crystal  space group  theory  largest spin moment within a sphere [μB]  best other order less best altermagnet [meV per magnetic atom]
Al8Fe4La  I4/mmm, no. 139  DFT-r2SCAN  2.22  -16